hybrid DFT (HSE06) predicts that CuGa2AsS2 (I-4m2) (remark: doubtful) has a calculated maximum gap around the Fermi energy of 1.195 eV.

HSE12s+SOC predicts that Cs2SnZn2Te4 (P-1) has a calculated maximum gap around the Fermi energy of 0.955 eV and a calculated energy of the lowest unoccupied state relative to the highest occupied state of 0.955 eV.

DFT (r2SCAN) predicts that V substituting for S in Bi2SO6 (C2/c) (1 in 4) has a calculated maximum gap around the Fermi energy of 2.819 eV and a calculated energy of the lowest unoccupied state relative to the highest occupied state of 0.000 eV.

hybrid DFT (HSE06) gives Cs3PtH5 (P4/mbm) a calculated maximum gap around the Fermi energy of 3.068 eV and a calculated energy of the lowest unoccupied state relative to the highest occupied state of 3.068 eV.